Simulation summary

formula & symmetry & system & expt. & theory & remark & work function [eV] \\
\hline
Cu(100) with Ru on 1/4 of the lattice sites of the first layer & - & - & - & DFT (PBEsol) & the added element's arrangement is assumed & 4.9 \\
NiSi(110) slab & No. 62 & outer planes as cut: Si/Si/Ni2/Si at depths of 0.0/0.4/0.9/1.4 Å, axes: 5.2 × 3.4 × 5.6 Å & NiSi (Pnma): work function 4.84 eV & RPBE//rev-vdW-DF2 & not checked against measurements & 4.5 \\